{"formula": "SnTiS3Se", "sg": "#156", "case": "Zr replacing Ti (next to 3 S and 3 Se), site fraction 1/6", "xc": "MACE-MPA-0+D3(BJ) (machine-learned potential)", "substitution energy [eV]": -0.77}
{"formula": "Al4N3P", "sg": "#215", "xc": "GGA-PBEsol", "calculated gap between filled and empty levels [eV]": 0.000}